DFT results

Within PBE, the W-Cr compound W$_6$Cr$_7$ in R$\bar{3}$m ((0001) in-plane biaxial strain of +1.5%) is found to have a relative change in the (0001) interplanar spacing of -1.145 %.
NbMoSe$_2$Te$_2$ in P$\bar{6}$m2 ((0001) in-plane biaxial strain of -1%) was studied in rev-vdW-DF2, where its relative change in the (0001) interplanar spacing equals 0.810 %.
Within PBE+D3(BJ), Ga4TeSeS2 in P3m1, no. 156 ((0001) biaxial strain, ε = -1%) is found to have a relative change in the (0001) interplanar spacing of 0.572 %.
Within PBEsol, wurtzite MgTe in P63mc (-1.5% biaxial strain in the (0001) plane) is found to have a relative change in the (0001) interplanar spacing of 1.385 %.
Within r²SCAN, Y$_3$TiO$_6$ (yttrium titanium oxide) in P$\bar{6}$2m ((0001) in-plane biaxial strain of +2%) is found to have a relative change in the (0001) interplanar spacing of -1.526 %.
hexagonal LaBr$_3$ in P6$_3$/m ((0001) in-plane biaxial strain of -1.2%) was studied in PBEsol, where its relative change in the (0001) interplanar spacing equals 1.207 %.
wurtzite GaSb in P63mc (+0.5% biaxial strain in the (0001) plane) was studied in PBEsol, where its relative change in the (0001) interplanar spacing equals -0.165 %.
InGaAlN3 in P3m1 (-1.5% biaxial strain in the (0001) plane) was studied in PBE, where its relative change in the (0001) interplanar spacing equals 0.689 %.
the Ir-Co compound IrCo$_2$ in P$\bar{3}$m1 ((0001) in-plane biaxial strain of +0.8%) was studied in PBEsol, where its relative change in the (0001) interplanar spacing equals -0.557 %.
Within PBEsol, MgNiTi$_2$O$_6$ (magnesium nickel titanium oxide) in R3 ((0001) in-plane biaxial strain of +1%) is found to have a relative change in the (0001) interplanar spacing of -0.830 %.
Within PBE+D3(BJ), MoSSe in P$\bar{6}$m2 ((0001) in-plane biaxial strain of -1.5%) is found to have a relative change in the (0001) interplanar spacing of 0.564 %.
ordered CdSe$_{0.5}$Te$_{0.5}$ in P3m1 ((0001) in-plane biaxial strain of +3%) was studied in PBE, where its relative change in the (0001) interplanar spacing equals -2.298 %.
Within PBE, CoNi3Si4 in R3 (+2% biaxial strain in the (0001) plane) is found to have a relative change in the (0001) interplanar spacing of -1.788 %.
Within PBE, hexagonal La2O3 in P-3m1 (+2% biaxial strain in the (0001) plane) is found to have a relative change in the (0001) interplanar spacing of -2.419 %.
GaAl3Sb4 in R3m (-1.5% biaxial strain in the (0001) plane) was studied in PBE, where its relative change in the (0001) interplanar spacing equals 0.759 %.
AlBNP in P$\bar{6}$m2 ((0001) in-plane biaxial strain of -1.6%) was studied in PBE+D3(BJ), where its relative change in the (0001) interplanar spacing equals 0.384 %.
WC-type NbN ((0001) in-plane biaxial strain of +1.5%) was studied in PBEsol, where its relative change in the (0001) interplanar spacing equals -0.520 %.
corundum V$_2$O$_3$ in R$\bar{3}$c ((0001) in-plane biaxial strain of +0.75%) was studied in PBEsol, where its relative change in the (0001) interplanar spacing equals -0.718 %.
Within PBEsol, Al2 Lu1 O6 Y1 in P-3m1 ((0001) biaxial strain, ε = -1.2%) is found to have a relative change in the (0001) interplanar spacing of 1.281 %.
Within PBEsol, Sn$_2$Si$_2$CGe$_3$ in R3m ((0001) in-plane biaxial strain of -2%) is found to have a relative change in the (0001) interplanar spacing of 0.874 %.
ordered PbSe$_{0.5}$Te$_{0.5}$ in R$\bar{3}$m ((0001) in-plane biaxial strain of +1%) was studied in PBE, where its relative change in the (0001) interplanar spacing equals -1.012 %.
FePO$_3$ in R3m ((0001) in-plane biaxial strain of -0.5%) was studied in PBEsol, where its relative change in the (0001) interplanar spacing equals 0.527 %.
HgZnSSe in P3m1 ((0001) in-plane biaxial strain of -3%) was studied in PBE, where its relative change in the (0001) interplanar spacing equals 2.195 %.
SnC (tin carbide) in P6$_3$mc ((0001) in-plane biaxial strain of +2%) was studied in r²SCAN, where its relative change in the (0001) interplanar spacing equals -0.663 %.